BN (F-43m), (Mg_B + S_N) complex, charge state 0 / DFT (r2SCAN) / Bader charge of N (mean over 3 atoms 2.1 Å from the defect's centre) -2.22 e / Bader charge of B (mean over 3 atoms 2.4 Å from the defect's centre) 2.12 e / Bader charge of B (mean over 2 atoms 2.7 Å from the defect's centre) 2.21 e / Bader charge of N (mean over 2 atoms 2.9 Å from the defect's centre) -2.19 e / Bader charge of B (mean over 3 atoms 3.0 Å from the defect's centre) 2.17 e / Bader charge of N (mean over 3 atoms 3.4 Å from the defect's centre) -2.18 e
MgO (Fm-3m), Ga on Mg's site next to Ga on Mg's site, charge 0, atom: Ga with 6 O at 2.00 to 2.09 Å, part of the defect / PBEsol ΔSCF on r2SCAN geometries (remark: such values missed their lab check, which had only other elements; less sure, as charge may have moved towards the hole) / core-level Ga 2p binding-energy shift (relative to Ga on Mg's site at charge +1) -0.60 eV
diffusion of the interstitial F along the coincidence interface of Al3Sc(111) with O-terminated α-quartz SiO2(0001), matched at 3:4 surface cells, rotated by 30°, SiO2 strained by 1.7% and 1.7% / DFT (r2SCAN) (remark: this method missed its lab check; an idealized interface; a lower structure may exist) / segregation energy from the same defect in bulk Al3Sc (negative if bound) -3.62 eV
clean a-Al2O3 slab, surface Al atom (bonded to 3 O, and to C of the adsorbate; level with the adsorbate-free surface's top heavy atom) beside reacted SiMe3(NMe2) (split into C4H12NSi (on Al and O) and CH3 (on Al)), areal coverage of 0.90 per square nanometer / HSE06 ΔSCF on r2SCAN+rVV10 geometries (remark: its lab check passed, but had no case like this; one small patch, and a learned potential made the glass; its calibration, in a metal, may not carry over; other products may be lower) / core-level Al 2p3/2 binding energy (from the vacuum level of the adsorbate-free surface, calibrated to one measured line) 78.91 eV
β-Si3N4(0001) with 6.0 NH2/nm² and 6.0 NH/nm², band of the antisymmetric Si-N stretch of N bonded to Hf and three Si (mixed with the skeletal bend at Si bonded to four N; the higher in wavenumber of 2 such; 4 modes per cell) at the reacting site after the step N-Hf(NH2)(NMe2)2* + NH3 → N-Hf(NH2)2(NMe2)* + HNMe2 (earlier: Hf(NMe2)4 binds at N-H and loses NMe2 as HNMe2, then NH3 replaces the grafted group's NMe2 with NH2, releasing HNMe2), cell area 1.5 nm² / DFT (PBEsol) (remark: not checked against measurements; another conformer than in r2SCAN+rVV10; the product may have lower forms) / infrared intensity (per cell, field normal to the surface) 130 km/mol
ZnO, Nb_Zn defect, most favourable atomic arrangement for each defect charge / DFT (r2SCAN) (remark: not checked against measurements) / lowest principal value of the elastic dipole (positive if it expands the crystal) (charge +3, Fermi level at the valence band top) 14.0 eV / middle principal value of the elastic dipole (positive if it expands the crystal) (charge +3, Fermi level at the valence band top) 20.8 eV / highest principal value of the elastic dipole (positive if it expands the crystal) (charge +3, Fermi level at the valence band top) 20.8 eV
GaAs, (C_As + V_As) complex, total spin moment of 1 μB in the -1 charge state and 0 μB in the -2 charge state / DD-r2SCAN (remark: one charge is never the lowest (negative U); the pair isn't bound at some charges; such values missed their lab check) / relaxation energy (charge -1, from the geometry of charge -2) 0.71 eV / relaxation energy (charge -2, from the geometry of charge -1) 0.42 eV
gas-phase dissociative ionization e⁻ + Ru(vtms)(CO)4 → Ru(CO)4⁺ + SiMe3(vinyl) + 2 e⁻, vtms: vinyltrimethylsilane / PBE0-D3(BJ)//ωB97X-D3(BJ) (remark: not checked against measurements) / thermochemical threshold energy at 0 K 8.76 eV